compound  symmetry  case  functional  remark  result  experiment
Rb2Li3GaS4  Ibam  -  r²SCAN  -  average atomic basin volume of rubidium from Bader analysis 28.0 Å³; average atomic basin volume of lithium from Bader analysis 3.5 Å³; average atomic basin volume of gallium from Bader analysis 12.4 Å³; average atomic basin volume of sulfur from Bader analysis 35.8 Å³  -
LaRh2SbAs  #129  -  r²SCAN  -  n(Sb 5s) per atom summed over filled states 1.5; centroid of the occupied Sb 5s PDOS (E_F = 0) -10.21 eV; n(Sb 5p) per atom summed over filled states 3.3; centroid of the occupied Sb 5p PDOS (E_F = 0) -3.79 eV; n(As 4s) per atom summed over filled states 1.5; centroid of the occupied As 4s PDOS (E_F = 0) -11.81 eV  -
Pd5Pt2Au  #12  -  r²SCAN  -  volume per atom 15.5 Å^3/atom  -
C18H28N2Si2  #2  -  r2SCAN+rVV10  -  theoretical direct band gap 3.19 eV  -
Sc3Ru2In3  #189  -  r²SCAN  -  bulk resistivity times mean free path along the axis where the product is largest 15.1 ×10⁻¹⁶ Ω m²  -
ordered BaMg1.5Zn0.5Ge2  #115  -  r²SCAN  -  n(Ba 5p) per atom summed over filled states 6.0; centroid of the occupied Ba 5p PDOS (E_F = 0) -13.57 eV; n(Zn 3d) per atom summed over filled states 10; centroid of the occupied Zn 3d PDOS (E_F = 0) -7.12 eV; n(Ge 4s) per atom summed over filled states 1.7; centroid of the occupied Ge 4s PDOS (E_F = 0) -8.10 eV  -
Ti5Ta5Si6  #38  -  r²SCAN  -  reflectance at 450 nm 51 %; reflectance at 550 nm 54 %; reflectance at 633 nm 54 %; reflectance at 650 nm 53 %  -
ZrTi2Ni4Sb4  #121  -  r²SCAN  -  volume per atom 18.9 Å^3/atom  -
ordered Cs0.5K0.5InCl2  #10  -  r2SCAN+rVV10  -  E_form -1.58 eV/atom  -
Ca2Pd2Bi3  #12  -  r2SCAN+rVV10  -  reflectance at 450 nm 47 %; reflectance at 550 nm 54 %; reflectance at 633 nm 57 %; reflectance at 650 nm 57 %  -
MgPd3Al9  C2/m  -  r²SCAN  -  ε′(633 nm) -9.9; imaginary relative permittivity (2nk) at 633 nm 34  -
BaAgScSe2S  #63  -  r²SCAN  -  electron effective mass for density of states calculations 0.93 m_0; effective conduction band density of states (300 K) 2.3e+19 per cm³; energy separation between the two lowest conduction bands 0.13 eV; effective hole mass 0.64 m_0; hole density-of-states effective mass 0.70 m_0; N_V (300 K) 1.5e+19 per cm³  -
CsCl-type europium(II) telluride  -  -  r2SCAN+rVV10  -  theoretical band-gap energy 0.00 eV  EuTe (NaCl structure, Fm-3m): optical gap 2.0 eV (300 K, absorption edge, optical absorption)
Sr3B6O11F2  #4  -  r²SCAN  -  effective electron mass at 16° to the c direction 0.55 m_0; m_n* at 16° to the bc-plane normal 0.66 m_0; m_e*[010] 0.70 m_0  -
Au2InSb  Amm2  121Sb Mössbauer spectrum  r²SCAN  -  chemical isomer shift of antimony with respect to InSb -3.03 mm/s; Sb quadrupole coupling constant 2.34 mm/s; principal EFG component V_zz at the Sb site -5.34 ×10²¹ V/m²; electric field gradient asymmetry η at the antimony nucleus 0.86  -
NaAlVF6  #163  -  r2SCAN+U  -  theoretical band-gap energy 3.37 eV  -
V3FeIr6  #11  -  r²SCAN  -  volume per atom 13.7 Å^3/atom  -
ScNi2As2  P4/nmm  -  r²SCAN  -  volume per atom 15.0 Å^3/atom  -
BaAu2Ga6  #123  -  r²SCAN  -  volume per atom 20.8 Å^3/atom  -
SrHfZrIr2  I-4m2  -  r²SCAN  -  volume per atom 22.9 Å^3/atom  -
TiTaPdPt  #99  -  r²SCAN  -  nearest-neighbour Ti–Pt distance 2.62 angstrom; nearest-neighbour Ta–Pd distance 2.68 angstrom  -
PdCuAu4  #12  -  r²SCAN  -  ⟨ε_2^inter⟩ (800–2500 nm) 19  -
Ca2LuSe3  #164  -  r²SCAN  -  bulk resistivity times mean free path along the axis where the product is largest 107 ×10⁻¹⁶ Ω m²  -
Mg4ZnGa  P4/mmm  -  r²SCAN  -  compression modulus 48 GPa  -
HfPtGa  P-62c  -  r²SCAN  -  elastic stiffness C11 300 GPa; elastic stiffness C12 126 GPa; elastic stiffness C13 129 GPa; elastic stiffness C33 251 GPa; elastic stiffness C44 99.5 GPa  -
Cs4Au6S5  #157  -  r2SCAN+rVV10  -  band gap pressure coefficient -35.8 meV/GPa; theoretical band gap volume deformation potential 0.60 eV; theoretical V(∂E_g^dir/∂V) 0.48 eV; bulk modulus under hydrostatic loading 16.9 GPa  -
Nb2FeNiSn2  #122  -  r²SCAN  -  theoretical smallest direct gap including spin–orbit coupling (SOC) 0.98 eV  -
CoNiZnGe  #216  -  r²SCAN  -  partial DOS of Co 3d states at E_F per eV and Co atom 0.39; partial DOS of Ni 3d states at E_F per eV and Ni atom 0.22; partial DOS of Zn 3d states at E_F per eV and Zn atom 0.012; partial DOS of Ge 4s states at E_F per eV and Ge atom 0.040; partial DOS of Ge 4p states at E_F per eV and Ge atom 0.21  -
CsKCaBr4  #107  -  r2SCAN+rVV10  -  electron effective mass 0.41 m_0  -
La6Sb3P2Se  C2/m  -  r2SCAN+rVV10  metallic, and in good metals electrons carry most of the heat  ratio of bulk modulus to shear modulus 1.71; compressional wave velocity 4.47 km s⁻¹; shear sound velocity 2.56 km s⁻¹; Debye sound velocity v_D 2.84 km s⁻¹; θ_D 269 K; minimum lattice thermal conductivity κ_min 0.54 W/mK  -
La4YC10  #69  -  r²SCAN  -  average partial charge on lanthanum by Bader partitioning 1.84 e; average partial charge on yttrium by Bader partitioning 2.00 e; average partial charge on carbon by Bader partitioning -0.93 e  -
Ba2SnBr  C2/m  -  r2SCAN+rVV10  -  volume-normalised absorption cross-section of a small spherical particle in water over 400–700 nm 18 μm²/μm³; volume-normalised absorption cross-section of a small spherical particle in water over 700–1350 nm 6.0 μm²/μm³  -